Calculated properties

Compound; Space group; System; Method; Remark; Result
Ga2AgZr; No. 123; -; DFT-HSE06; -; minimum optical phonon frequency ω_min at the Γ point (imaginary modes negative) 93.28 cm-1
Mn2GeSiAs4; No. 82; -; SevenNet-l3i5 (machine-learned potential); not the ground state; formation energy 0.0 eV/atom
VTa; P4/nmm; on the lattice of VW; DFT-HSE06; -; calculated bandgap 0.0 eV
TiBi2CaO6; No. 146; -; DFT-PBEsol; -; εs 34